Calculated properties

| compound | space group | case | theory | DOS within ~0.2 eV of E$_{F}$ [states/eV per atom] |
|---|---|---|---|---|
| Co$_{3}$NiSi$_{4}$ | R3, #146 | at 1.5 GPa | DFT (LDA) | 0.380 |